Ti diffusion along the Σ9 (114)[1-10] symmetric tilt grain boundary in bcc W | RPBE (remark: the same calculation in r2SCAN missed its lab check) | migration barrier of the Ti_W–V_W complex in the [1-10] direction 2.36 eV | migration barrier of the Ti_W–V_W complex in the [22-1] direction 2.56 eV | Ti interstitial(cy) migration barrier along [1-10] 1.59 eV | Ti interstitial(cy) migration barrier along [22-1] 2.42 eV